Formula & Symmetry & Functional & Distance to the next valence band [eV] \\
\hline
In$_3$Te$_3$I & Pnma & r2SCAN+rVV10 & 0.00 \\
Li$_3$DyEr$_2$S$_6$ & C2/m & r2SCAN & 0.05 \\
HgGeF3 & P-1 & r2SCAN+rVV10 & 2.43 \\
CsYBe2Cl8 & R-3 & r2SCAN+rVV10 & 0.00 \\
C$_{14}$H$_{10}$BrNO$_2$ & Cc & r2SCAN+rVV10 & 0.00 \\
Ag$_6$Se$_2$S & C2/c & r2SCAN & 0.44 \\
ScInSnI$_6$ & P312 & r2SCAN+rVV10 & 0.76 \\
BiSbTe$_3$ & P2$_1$/m & r2SCAN+rVV10 & 0.10 \\
AcSeS & P2$_1$/c & r2SCAN+rVV10 & 0.00 \\
MgCoGaO$_4$ & P4$_1$22 & r2SCAN+U & 0.00 \\
Y2GaSbO7 & Imma & r2SCAN & 0.20 \\
Fr3RbF4 & Cmmm & r2SCAN & 0.00 \\